First-principles data

| Formula | Space group | Case | Theory | Remark | Result | measured |
|---|---|---|---|---|---|---|
| Sr8LaZr7O24 | P-1 | (02-1) surface | DFT (r2SCAN) | - | surface energy γ 1.1 J/m² | - |
| Sc4AgS2 | Cmcm | neutral S vacancy, S-rich | DFT (r2SCAN) | - | formation energy E_f 4.7 eV | - |
| ordered In0.5GaAl0.5O3 | C2/c | Mg_i defect | the study of a defect (r2SCAN, against HSE06's band edges) | - | ΔE_f of the defect at midgap under optimal growth conditions for its formation 1.14 eV; energy to form the interstitial from its elemental reservoir at a mid-gap Fermi level -2.17 eV | - |
| V4Ba12O19 | P4/m | - | hybrid DFT (HSE06) | - | calculated band-gap energy 0.0 eV | - |
| Ti8V15O56As | R3 | - | DFT (r2SCAN) | - | mean atomic volume 15 Å3/atom | - |
| β-V2O5 | P21/m | - | r2SCAN+D4 | - | calculated density 3.82 g cm⁻³; decomposition energy (negative if stable) 24 meV/atom | V2O5 (rhombic, Pmmn): density = 3.357 g/cm³ (291 K) |
| GaNbGe | Fdd2 | - | DFT (r2SCAN) | - | mean atomic volume 16 Å3/atom | - |
| Nb2Zr2C3 | C2/m | (101) facet | DFT (r2SCAN) | - | work function 3.6 eV | - |
| Sr7Mg16PdO24 | Fmm2 | - | PBE0 | - | mean atomic volume 12 Å3/atom | - |
| Ba16Mn7CrO32 | C2/m | - | r2SCANh | - | calculated density 6.43 g cm⁻³; decomposition energy (negative if stable) 38 meV/atom | - |
| ScRuSi | P-62m | - | DFT-PBEsol | - | modulus of rigidity 104 GPa; E-modulus 260 GPa | - |
| HgPb7 | Fm-3m | - | r2SCAN+rVV10 | - | elongation of the Wulff shape 1; flatness of the minimum-surface-energy crystal shape 1; area-weighted mean surface energy from the Wulff construction 0.499 J/m²; formation energy at a particle size of 5 nm 0.122 eV/atom; sphericity (Wulff construction) 0.97 | - |
| Sc15In16SbO48 | R3 | no spin | r2SCANh | - | mean atomic volume 12 Å3/atom | - |
| Be2GeSiN4 | Pc | - | r2SCAN+rVV10 | no self-trapped carrier was found | energy gain upon hole self-trapping 0.00 eV | - |
| Sn5Te6 | R-3m | neutral V_Te defect, Te-rich conditions | r2SCAN+rVV10 | - | formation energy E_f 1.2 eV | - |
| Au2Pd5Sb | I4/mmm | (001) facet | the study of adsorption in the RPA (on RPBE's orbitals and structures) | - | RPA site-preference energy of CO (top minus best other site) 0.01 eV | - |
| ordered Cd0.5Zn0.5Te0.25Se0.75 | C2 | Na_Zn defect | r2SCAN+rVV10, against HSE06's band edges | - | donor energy level below the bottom of the conduction band 1.59 eV; acceptor ionization energy ΔE_A from the valence band edge 0.18 eV; trap depth of the deepest defect level, relative to the nearest band edge 0.18 eV | - |
| Ta2Bi2SrO9 | I4/mmm | (105) facet | DFT (r2SCAN) | perhaps lowered by a distortion | surface energy γ 1.2 J/m² | - |
| CdMg26Se27 | Fm-3m | - | r2SCANh | - | mean atomic volume 20 Å3/atom | - |
| VIn2O5 | Pnma | - | DFT (r2SCAN) | - | calculated density 6.40 g cm⁻³; decomposition energy (negative if stable) 9 meV/atom; cohesive energy 5.10 eV/atom | density = 6.52 g/cm³ (single crystal, measured density) |
| HfCoGe | Pnma | - | DFT (r2SCAN) | - | mean atomic volume 15 Å3/atom | - |
| BaAs2P | C2 | - | r2SCAN+rVV10 | - | calculated band-gap energy 0.0 eV | - |
| KZn4P3 | R-3m | - | DFT (r2SCAN) | - | bulk modulus K 57 GPa | - |
| NaGaGeS4 | P21/c | - | r2SCAN+rVV10 | - | mean atomic volume 24 Å3/atom | - |
| AlRuSc | I4mm | (001) facet | DFT (r2SCAN) | - | surface energy γ 1.4 J/m² | - |
| La8Sr2Si5CO26 | P1 | (-111) facet | DFT (r2SCAN) | - | surface energy γ 1.2 J/m² | - |
| FeMn3La2Si4 | P-4m2 | - | DFT (r2SCAN) | - | formation energy from the elements -0.6 eV/atom | - |
| MgZnS2 | Pna21 | - | DFT (r2SCAN) | - | vertical energy gap from the conduction band edge to the next band up 0.94 eV; minimum splitting between the top two valence bands near the VBM 0.00 eV; effective hole mass m_h* along the direction of smallest mass 1.44 m0; hole effective mass in the heaviest direction 1.76 m0; absolute VBM offset between spin channels 0.00 eV; vertical energy spacing from the valence band edge to the next band below 0.00 eV | - |
| FeGe3 | P-1 | - | DFT (r2SCAN) | - | formation energy from the elements 0.3 eV/atom | - |
| Mn2FeP3O12 | Pm | - | r2SCAN+U | - | formation energy from the elements -2.3 eV/atom | - |
| PdCs3Br5 | P4/mbm | (100) facet | r2SCAN+rVV10 | - | adsorption energy of CO calculated with this run's functional -0.264 eV; intramolecular bond distance in adsorbed CO 1.134 Å | - |
| Ni2SrAs2 | I4/mmm | - | r2SCAN+rVV10 | - | bulk modulus K 62 GPa | - |